DFT results

DFT-r2SCAN predicts that Co2CrGa (space group Fm-3m) has a states at the Fermi level of 0.50 per eV per atom.
DFT-r2SCAN predicts that the barium osmium silicide BaOs2Si2 (space group Fddd, #70) has a states at the Fermi level of 0.25 per eV per atom.
DFT-r2SCAN gives the lanthanum platinum germanide LaPt3Ge (space group P4mm, #99) a states at the Fermi level of 0.62 per eV per atom.
DFT-r2SCAN predicts that Ru2Rh4Pt3 (space group C2/m) has a states at the Fermi level of 0.99 per eV per atom.